Calculated properties

Calculations on the N_O defect in a-In-Ga-O (In/Ga = 1/1) (at an O site originally bonded to Ga at 1.90 Å, Ga at 1.92 Å, In at 2.24 Å) with DD-PBE0 (remark: a learned potential made the glass; not checked against measurements, and a related check on crystals missed; a single hole may be bound too weakly; one site in one model; may include the glass's own relaxation; includes a lasting rearrangement of the glass) yield a donor level (+1/0) below Ec of 0.92 eV and a donor level (+1/0) above Ev of 2.66 eV.

With transition-state theory on optB88-vdW//r²SCAN+rVV10, we obtain for the reaction Si(nPr)Cl3 → SiC3H7* + Cl* + Cl* + Cl* (Si(nPr)Cl3 = trichloro(propyl)silane) on bare Ru(0001) surface (1.01 nm² cell, gas at 10 Pa) (remark: r2SCAN+rVV10 missed its lab check on sticking probabilities; with estimated vibrations) a log10(net TOF / s⁻¹) at 150 °C, without competing reactions of 1.9, a log10(net TOF / s⁻¹) at 250 °C, without competing reactions of 1.4, a log10(net TOF / s⁻¹) at 350 °C, without competing reactions of 1.0 and a log10(net TOF / s⁻¹) at 450 °C, without competing reactions of 0.8.

With HSE06 on r²SCAN+rVV10 geometries, we obtain for α-PbO2-type TiO2 with 1 Al and 1 P both substituting for Ti per 8 formula units (lowest arrangement found, stress-free) (remark: the same calculation in r2SCAN+rVV10 missed its lab check; these methods wrongly put other TiO2 phases below rutile; the α-PbO2-type cell's phonons weren't tested) a relative phase energy E − E(rutile) of 28.0 meV per formula unit.

With HSE06 + Boltzmann transport with a constant relaxation time, we obtain for orthorhombic LaZn4 (space group Cmcm, orthorhombic) (r2SCAN structure, axes c < a < b) (remark: the same calculation in r2SCAN missed its lab check on Hall coefficients for a constant mean free path) a 295 K ordinary Hall coeff. (low field, B along a, − for electrons, + for holes) of 3.41 ×10⁻¹⁰ m³/C, a low-field Hall coefficient R0 for H ∥ b at T = 295 K of -2.22 ×10⁻¹⁰ m³/C, a low-field ordinary Hall coeff. (295 K, B ∥ c, n-type negative) of -1.43 ×10⁻¹⁰ m³/C and an orientationally averaged weak-field ordinary Hall coefficient at 295 K of -0.079 ×10⁻¹⁰ m³/C.

Calculations on a Si atom (in C3H7Cl2Si; bonded to C and 2 Cl, and to O of the surface) of reacted Si(nPr)Cl3 (split into C3H7Cl2Si (on O) and Cl (with no bond to the surface)) on amorphous Al2O3 with 7.2 OH per nm² (coverage 0.90 per nm²) with r²SCAN on r²SCAN+rVV10 geometries (remark: one small patch, and a learned potential made the glass; the surface is metastable, as it has a lower form; other products may be lower) yield a Bader atomic charge q(Si) in the electronic ground state of 2.92 e, a QTAIM charge of Si in the presence of the core hole, including the hole's charge of 2.36 e and an adsorbate Bader electron gain in the core-hole state (overstates charge transfer) of 0.20.

Calculations on the gas-phase reaction Si(CH2tBu)F3 → SiF3 + CH2tBu with ωB97M(2)//PBE0-D3(BJ) yield a bond dissociation enthalpy, ΔH_298 of 416.2 kJ mol⁻¹.

With PBEsol, we obtain for the vacancy–Si complex (v_Co–Si_Co) in hcp cobalt metal (in the lowest form on its migration path) (remark: a rival form or path lies close; the same calculation in RPBE missed its lab check) a trace of the relaxation volume tensor of -4.0 Å^3.

With r²SCAN+rVV10, we obtain for the band of the antisymmetric C-H stretch of CH3 bonded to Al (4 modes per cell) at the reacting site after the step Si-H* + AlMe3 → Si-AlMe2* + CH4 on Si(100)-(2×1):H with one H bonded to each Si of every dimer (1.2 nm² cell) (remark: not checked against measurements; this method's intensities are noisy on Si and Ge, and weak ones by twofold or more; the product may have lower forms) an IR intensity per cell with the field normal to the surface of 19 km/mol.

With DD-PBE0, we obtain for F on O's site in amorphous Ga-Zn oxide (Ga:Zn = 2:1) (at an O site originally bonded to Zn at 1.93 Å, Ga at 1.93 Å, Ga at 1.95 Å, Zn at 2.08 Å) (remark: a learned potential made the glass; not checked against measurements; one site in one model; may include the glass's own relaxation) a transition level (+1/-1) below Ec of 0.38 eV.

Calculations on an added S atom (bonded to 2 Si at 2.12 Å with an angle of 102°; 4.8 Å into the amorphous Si4O5N2 from the interface) at an N dangling bond (backed by two Si) with S in place of the N (charge 0; 4.8 Å into the amorphous Si4O5N2 from the interface) in a stack of Si4O5N2 on Si(001) with r²SCAN ΔSCF on HSE06 geometries (remark: atoms' shifts narrowly missed their lab check; one small model of the interface) yield a S 2p3/2 BE (vs. Si VBM, calibrated to one measured peak) of 162.53 eV.

With PBE0-D3(BJ), we obtain for the gas-phase reaction Rh(MeCp)(C4H6) → Rh(MeCp) + butadiene (C4H6: butadiene) (remark: not checked against measurements) a bond dissociation enthalpy, ΔH_298 of 329.7 kJ mol⁻¹ and an entropy of reaction, ΔS_rxn (T = 298 K, P = 1 bar) of 213 J/(mol K).

With transition-state theory on r²SCAN+rVV10, we obtain for the reaction SiH2(NEt2)2 → SiH(NEt2)2* + H* (SiH2(NEt2)2 = bis(diethylamino)silane) at a full inhibitor layer of (dimethylamino)trimethylsilane (bound by SiMe3(NMe2) → SiC5H14N* + ½ H2; 2.0 per nm²), less one molecule per cell, on bare W(110) surface (1.48 nm² cell, gas at 10 Pa) (remark: not checked against measurements; with estimated vibrations) an Arrhenius activation energy for reaction from the adsorbed state (250 °C) of 0.05 eV, a base-10 logarithm of the Arrhenius A factor for reaction from the adsorbed precursor state in s⁻¹ at 250 °C of 13.1, a decadic logarithm of the rate coefficient in s⁻¹ for reaction out of the adsorbed state at 250 °C of 12.6, a decadic logarithm of the reverse reaction rate constant, k in s⁻¹, at 250 °C of 10.9 and a log10 of the reaction probability per impingement at T = 250 °C of 0.0.